crystal  symmetry  theory  remark  energy relative to the composition-weighted average of Ag<sub>2</sub>O and Ag<sub>2</sub>S in their Pn-3m forms [meV per atom]
cubic Ag<sub>8</sub>S<sub>3</sub>O  F-43m, no. 216  SevenNet-l3i5+D3(BJ) (machine-learned potential)  doubtful: the cell and its end members may not have kept one structure  48.02